Computed values

| Formula | Symmetry | Case | expt. | Functional | Remark | Result |
|---|---|---|---|---|---|---|
| trigonal Al4SbAs3 | P3m1, no. 156 | - | - | PBE0 | - | computed lowest direct band-gap energy E_dir 2.072 eV |
| orthorhombic Ni3Tb2Si5 | Ibam, no. 72 | - | - | DFT (PBE) | - | atomic volume 15 Å3/atom |
| hexagonal RuHfN2 | P-6m2, no. 187 | - | - | PET-OMat-S (machine-learned potential) | without LO-TO splitting | ω_max(Γ) 417 cm^-1 |
| rock salt magnesium oxide | - | +2.4% (111) biaxial strain | unstrained MgO (rock salt, Fm-3m): band gap 7.7 eV | HSE06@PBE | - | computed lowest direct band-gap energy E_dir 5.694 eV |